## WRh$_{2}$Cu in No. 47
optB88-vdW results
density of states within about 0.2 eV of the Fermi level: 0.553 states/eV per atom
mean Fermi velocity: 5.741 10⁵ m/s

## Cu$_{2}$SiS$_{3}$ in No. 44
PBEsol+D3 results
lowest optical phonon at the zone centre (negative if imaginary): 69.03 cm⁻¹

## gallium nitride (GaN), ε$_{biax}$ = +3% in the (10$\bar{1}$0) plane
GAM results
lowest optical phonon at the zone centre (negative if imaginary): 134.6 cm⁻¹

## GeBiTe$_{3}$ in No. 162
evGW0@r²SCAN results
calculated band gap: 0.89 eV

## ordered In$_{0.5}$Al$_{1.5}$NAs in No. 156
PET-MAD-S 1.6 (machine-learned potential) results
shear modulus (Hill average): 45.37 GPa
Young's modulus (Hill average): 117.9 GPa
elastic constant C11: 151.7 GPa
elastic constant C12: 57.49 GPa
elastic constant C13: 68.71 GPa
elastic constant C33: 198.3 GPa

## ScPtRhIn in F-43m
HSE12 results
remark: without LO-TO splitting
highest zone-center phonon frequency: 235 cm⁻¹

## SnAsSe in Pnna
rVV10 results
bulk modulus: 25 GPa

## MgMnC$_{2}$O$_{6}$ in No. 148, ε$_{biax}$ = -1.5% in the (10$\bar{1}$0) plane
PET-OMat-S (machine-learned potential) results
energy relative to the unstrained cell: 2.643 meV/atom
mean in-plane stress, positive in tension: -2.825 GPa

## In$_{3}$NPSb in No. 1
HSE12s results
calculated band gap: 0.00 eV

## ordered AlP$_{0.8}$As$_{0.2}$ in No. 119
DFT-PBEsol results
transverse speed of sound in a polycrystal: 4.097 km/s
elastic Debye temperature: 492.8 K

## Mg$_{2}$SnPbS$_{2}$Se$_{2}$ in No. 8, under uniaxial strain of +2% in the [001] direction, other dimensions fixed
r²SCAN+rVV10+SOC results
energy relative to the unstrained cell: 2.270 meV/atom
uniaxial stress, positive in tension: 1.537 GPa

## CdHgMn2Te4 in P3m1
DFT-HSE06 results
remark: not the ground state
calculated band gap: 1.02 eV

## CaBrF in F-43m
AFQMC results
volume: 22.2 Å³ per atom

## SnSi9 in I-4
PET-OMAD-S (machine-learned potential) results
shear modulus (Hill average): 44.11 GPa
Young's modulus (Hill average): 112.0 GPa
elastic constant C11: 131.2 GPa
elastic constant C12: 51.28 GPa
elastic constant C13: 59.89 GPa
elastic constant C33: 123.9 GPa

## MoVS$_{2}$Se$_{2}$ in No. 156, at 1 gigapascals
PBEsol+SOC results
density of states within about 0.2 eV of the Fermi level: 0.328 states/eV per atom
largest spin moment on one atom: 0.696 μB
largest orbital moment on one atom, in size: 0.001 μB

## FeMn$_{4}$ in No. 87, at 4 gigapascals
DFT-PBEsol results
change in volume: -1.818 %